Re2FeB (P63/mmc), (10-10) surface by r2SCAN => specific surface energy 3.02 J m⁻²
(10-11) Ti2Fe3Al surface (P63/mmc, #194) by r2SCAN => specific surface energy 2.53 J m⁻²
(10-12) LuScVFe3 surface (P63mc, #186) by r2SCAN => specific surface energy 1.99 J m⁻²
(100) Au2Ga3Al surface (P4/nmm, #129) by r2SCAN => specific surface energy 0.98 J m⁻²
(0001) BaZnGe surface (P63/mmc, #194) by r2SCAN => specific surface energy 0.81 J m⁻²
CsCl-type CsAu (Pm-3m), (321) surface by r2SCAN => specific surface energy 0.19 J m⁻²
(100) Mo4Fe3Si5 surface (Amm2, #38) by r2SCAN => specific surface energy 1.92 J m⁻²
(112) MnFe6Si surface (Cmmm, #65) by r2SCAN => specific surface energy 2.45 J m⁻²